First-principles data

Compound  Symmetry  System  Method  Magnetic moment per atom [μB/atom]
VLiCs2I6  P-3m1  under uniaxial strain of +2% in the [0001] direction  DFT-PBEsol  0.20